- CaCl4CsRb (space group I4mm): DFT (r2SCAN) a-axis length 5.353 Å, lattice parameter c 16.94 Å, density 2.738 g/cm3, mean distance to the closest neighbouring atom 2.879 Å, shortest Rb–X distance (X in the first shell) 3.332 Å, longest Rb–neighbour distance in the first coordination sphere 3.797 Å